DFT results

crystal & space group & case & method & WF [eV] \\
\hline
Y2Pt & Pnma & (100) surface, ending in Y over Y & r2SCAN & 2.76 \\
iridium(III) sulfide & Pbcn & (001)-oriented surface, outermost layer a half-occupied layer of S, subsurface S and Ir & r2SCAN & 5.67 \\
antiperovskite Fe$_{3}$SnC & Pm$\bar{3}$m & (111)-oriented surface, outermost layer Fe$_{3}$Sn, subsurface C & r2SCAN & 4.42 \\
Bi3TiO7 & C2221 & (110) surface, ending in O over O and 2 O & r2SCAN & 6.54 \\